Computed values

[DFT-r2SCAN] tetragonal Hg1 Na2 Te2 (space group I4/mmm, No. 139): static dielectric constant = 8
[DFT-HSE06] tetragonal Rh3 Ta1 Zn2 (space group P4/mmm, No. 123): formation energy = -0.7 eV per atom
[HSE06+D3(BJ)] VCrSe2 (space group P-4m2): calculated band gap = 0.0 eV
[PBEsol+SOC] orthorhombic Nb1 Ti1 (space group Cmmm, No. 65): density of states within about 0.2 eV of the Fermi level = 1.897 states/eV per atom
[DFT-r2SCAN] cubic Au5 Ca1 (space group F-43m, No. 216): volume = 20 Å³ per atom
[DFT-PBEsol] RbKScF5 (space group Pmmm) (remark: without LO-TO splitting): highest zone-center phonon = 523 cm⁻¹
[DFT-r2SCAN] orthorhombic Co1 Zn1 Zr1 (space group Cmcm, No. 63), -1.6% uniaxial strain parallel to [001]: lattice constant a = 4.024 Å, lattice constant b = 8.984 Å, lattice constant c = 5.004 Å, density = 7.914 g/cm³, mean distance to the nearest neighbour = 2.567 Å, shortest distance from Zr to its first shell of neighbours = 2.678 Å
[PBEsol+D3(BJ)] orthorhombic Al1 K1 Se1 Te1 (space group I2_12_12_1, No. 24), +1.2% uniaxial strain parallel to [010] (remark: doubtful: it relaxed to a cell whose proportions differ from the given one's by over 8%): volume = 30 Å³ per atom